LAK on r2SCAN geometries gives cubic SiC (3C, F-43m) with 3.12% of the silicon atoms replaced by arsenic (1.5×10²¹ cm⁻³) (neutral dopants on a regular lattice, r2SCAN cell of the dopant-free crystal, SOC off) (remark: not checked against measurements) an E_F relative to the CB edge (undoped host, rigid bands, equal number of added electrons) of 0.627 eV and a Fermi-level density of states N(E_F) for the same number of electrons in rigid host bands of 4e+21 per eV per cm³.
rev-vdW-DF2 predicts that the reaction Ru(PF3)5* → Ru(PF3)4* + PF3* on Ru(0001) precovered with 3.8 N per nm² (1.59 nm² cell) (remark: the barrier may be too high, as the path starts above the reactants' lowest state; further bonds break past the saddle) has a Ru-P bond length in the transition state (breaking bond) of 3.05 Å, an imaginary frequency of the transition state (magnitude, rigid slab) of 130 cm-1, a net Bader charge of the adsorbate at the transition state of -0.31 e and a zero-point energy correction to the forward activation energy of -0.08 eV.